crystal; case; functional; remark; EB(W 4f7/2) (EF = 0, calibrated to one experimental line) [eV]; W 4f7/2 binding energy shift relative to the substrate peak [eV]
bare W(110) surface; "surface W atom (bonded to 10 W, and to C of the adsorbate; level with the adsorbate-free surface's top heavy atom) beside intact adsorbed CO2, coverage 0.88 per nm²"; PBEsol ΔSCF on r2SCAN+rVV10 geometries; "its lab check passed, but had no case like this; at best metastable, as a reacted form is lower"; 31.06; -0.33